DFT results

## Ge2O3, Se_{O} center in a sheet, on 1 of 18 sublattice sites
HSE06 results
remark: doubtful
VBM depth below vacuum: 6.33 eV

## Ba3ZrRu2O9 [P63/mmc]
PBEsol results
enthalpy of formation: -2.41 eV/atom